DFT (PBE) predicts that a carbon-for-nitrogen substitution (site 1 of 8) in monoclinic ordered Ge1.5Si1.5N4 [Cc] (1 in 16) has a net spin moment of the cell of 1 μB and a largest spin moment on one atom of 0.431 μB. WC predicts that a neutral Sr vacancy in Sr2TiO4 [Immm] (under -0.75% of biaxial strain in the (100) plane, 35-atom cell) has a net spin moment of the cell of 2 μB and a largest spin moment on one atom of 0.192 μB. rSCAN predicts that a neutral aluminum vacancy (next to 1 As and 3 Sb) in rhombohedral ordered AlAs0.5Sb0.5 [R3m] (28-atom cell) (remark: doubtful) has a net spin moment of the cell of 1.081 μB. DFT-LDA gives a lead-for-silver substitution in tetragonal Ag1 Bi1 Mo2 O8 [I-4] (1 in 4) (remark: doubtful) a net spin moment of the cell of 0.000 μB and a largest spin moment on one atom of 0.000 μB. DFT (PBEsol) gives a platinum-for-ruthenium substitution in cubic Ge1 Ru1 [Pm-3m] (1 in 16) (remark: doubtful) a net spin moment of the cell of 0.219 μB and a largest spin moment on one atom of 0.075 μB. hybrid DFT (HSE06) gives Sc substituting for V (site 2 of 2) in TiV3O8 [P2/m] (8.33% Sc) a net spin moment of the cell of 10 μB and a largest spin moment on one atom of 0.833 μB. rSCAN predicts that a cadmium-for-gallium substitution in Ga1 Sb1 (12.5% Cd) (remark: doubtful) has a net spin moment of the cell of 0.120 μB and a largest spin moment on one atom of 0.011 μB. WC predicts that a neutral cadmium vacancy (site 3 of 3) in trigonal Cd3 S4 Se2 Zn3 [P3m1] (36-atom cell) (remark: doubtful) has a net spin moment of the cell of 0.192 μB and a largest spin moment on one atom of 0.025 μB. DFT (PBE) gives an arsenic-for-selenium substitution in antifluorite Li2Se (1 in 16) a net spin moment of the cell of 1 μB and a largest spin moment on one atom of 0.214 μB. r2SCAN+rVV10 gives a neutral Cr-on-Pb antisite (5-fold site) in CrPb2O5 [C2/m] (32-atom cell) a net spin moment of the cell of 4 μB and a largest spin moment on one atom of 2.363 μB. DFT-LDA predicts that a neutral nitrogen vacancy in Al1 N1 (36-atom cell) (remark: doubtful: the moment doesn't fit the electron count, so bands are partly filled on this k-mesh) has a net spin moment of the cell of 0.556 μB and a largest spin moment on one atom of 0.077 μB. DFT (PBEsol) gives a neutral arsenic self-interstitial in tetragonal As1 Mg1 Na1 [P4/nmm] (48-atom cell) (remark: doubtful) a net spin moment of the cell of 0.342 μB and a largest spin moment on one atom of 0.049 μB. DFT (r2SCAN) gives a silicon-for-antimony substitution in a sheet of Bi1 Sb1 Se2 Te1 (1 in 7) a net spin moment of the cell of 1 μB and a largest spin moment on one atom of 0.205 μB. DFT-LDA predicts that bromine on a lattice site in trigonal S [P3121] (under +1.5% of biaxial strain in the (0001) plane, 1 in 24) has a net spin moment of the cell of 0.999 μB and a largest spin moment on one atom of 0.238 μB. RPBE predicts that a silver-for-tin substitution in monoclinic Ge2 O6 Sn1 [C2] (1 in 4) has a net spin moment of the cell of 1 μB and a largest spin moment on one atom of 0.267 μB. DFT (r2SCAN) predicts that a carbon-for-nitrogen substitution (site 1 of 6) in monoclinic Al6 N8 Si1 Zn1 [Pm] (1 in 16) has a net spin moment of the cell of 1 μB and a largest spin moment on one atom of 0.344 μB. DFT (PBEsol) gives a neutral antimony vacancy (6-fold site) in a sheet of S1 Sb2 Te2 (35-atom cell) (remark: doubtful: the moment doesn't fit the electron count, so bands are partly filled on this k-mesh) a net spin moment of the cell of 0.560 μB and a largest spin moment on one atom of 0.068 μB. DFT (r2SCAN) predicts that a tin-for-niobium substitution in orthorhombic Nb2 O5 [Pbam] (1 in 8) has a net spin moment of the cell of 1 μB and a largest spin moment on one atom of 0.639 μB. DFT (PBE) gives a neutral Sn vacancy (site 2 of 2) in HfSn2GeO8 [Pm] (24-atom cell) (remark: doubtful: the moment doesn't fit the electron count, so bands are partly filled on this k-mesh) a net spin moment of the cell of 1.314 μB and a largest spin moment on one atom of 0.438 μB. PBE+D3(BJ) predicts that a neutral silicon vacancy in willemite-II Si3N4 (28-atom cell) has a net spin moment of the cell of 4 μB and a largest spin moment on one atom of 0.615 μB. PBE+D3(BJ) gives an arsenic-for-sulfur substitution (site 1 of 2) in 4H-SnS2 (1 in 16) (remark: doubtful) a net spin moment of the cell of 0.380 μB and a largest spin moment on one atom of 0.093 μB. PBEsol+U gives Ag substituting for Hg in Cd2HgZnS4 [P3m1] (1 in 4) (remark: doubtful: the moment doesn't fit the electron count, so bands are partly filled on this k-mesh) a net spin moment of the cell of 0.558 μB and a largest spin moment on one atom of 0.091 μB. DFT (PBEsol) gives a bromine-for-selenium substitution in rhombohedral ordered CaSe0.5Te0.5 [R3m] (25% Br) (remark: doubtful) a net spin moment of the cell of 0.489 μB and a largest spin moment on one atom of 0.016 μB. DFT (PBE) predicts that a neutral zinc vacancy in trigonal Mg2 O3 Zn1 [P-3m1] (24-atom cell) has a net spin moment of the cell of 2 μB and a largest spin moment on one atom of 0.200 μB.